formula, symmetry, case, theory, remark, result, experiment
GaAl₂PAs₂, P3m1, at 0.5 GPa, GFN1-xTB (tight binding), -, volume 22.0 Å³/atom, -
NiFe₂Co intermetallic, I4/mmm, -, DFT (PBE), -, N(E) within ~0.2 eV of E_F 0.975 states/eV per atom; mean Fermi speed 2.994 10⁵ m/s; spin polarisation near the Fermi level -52.92 %; largest local spin magnetic moment μ_spin 2.586 μ_B, -
tin bismuth vanadium oxide (SnBiVO₅), P1̄, -, PBE+U, -, lattice parameter a 5.703 Å; unit-cell edge length b 6.973 Å; c lattice constant 7.481 Å, -
2H-WSe₂, P6₃/mmc, -, GW (G0W0 from PBE), -, "computed direct gap E_g,dir 1.987 eV", "smallest direct gap 1.78 eV (2H, single crystal, 117 K, A exciton series limit, n = 2 to 5, thickness above 200 nm, exciton absorption series)"
AgCoSi2O6, C2/c, -, DFT (r2SCAN), -, net magnetic moment μ 0.40 μB/atom, -
BO₂N, -, "2D sheet, -0.5% uniaxial strain in its plane, at right angles to a shortest lattice vector", DFT (PBEsol), -, transverse in-plane strain ε_trans -0.001 %, -
WSiC₂, R3m, +0.75% uniaxial strain along [0001], DFT (PBEsol), -, volume 11.6 Å³/atom, -
TiWRu₂ intermetallic, P4/mmm, +1.5% biaxial strain in the (001) plane, DFT (PBEsol), -, volume 14.5 Å³/atom, -
barium scandium niobium oxide (Ba₂ScNbO₆), P4/mmm, -, DFT (r2SCAN), doubtful, effective mass of electrons 0.47 m0, -
Zr₁₀AlSi₆Sn, P3̄1m, -, DFT (r2SCAN), -, "mass density 5.963 g/cm3; ⟨d_NN⟩ 2.770 Å; lattice parameter a 8.318 Å; c lattice constant 5.700 Å; ⟨d_NN⟩ (Si site, 13-fold coordination) 3.087 Å", -
indium aluminum arsenide (InAl₂As₃), P3m1, +1.6% uniaxial strain along [0001], DFT (PBEsol), -, lowest q = 0 optical phonon frequency ν_opt (minus sign if imaginary) 47.56 cm-1, -
Y2Sc2InN5, R3m, -1.5% uniaxial strain along [0001], DFT (PBEsol), -, lattice parameter a 3.325 Å; c lattice constant 39.42 Å; mass density 5.973 g/cm3; ⟨d_NN⟩ 2.307 Å; d_min(Y–first shell) 2.351 Å; first-shell Y bond distance (max.) 2.393 Å, -
AgAuNi₄Sn₄ intermetallic, Pm, -2.4% uniaxial strain along [010], DFT (LDA), -, volume 16.0 Å³/atom, -
GaInBN₃, P3m1, -, optB88-vdW, doubtful: it includes the strain energy of another functional's geometry, formation enthalpy -0.30 eV per atom, -
La2CuMn3Ge4, P-4m2, -, DFT (PBE), -, volume 19.0 Å³/atom, -
InGaN2, Cm, -0.8% uniaxial strain along [100], DFT (PBE), -, first-shell In bond distance (max.) 2.202 Å; mean transverse strain ε_trans 0.215 %, -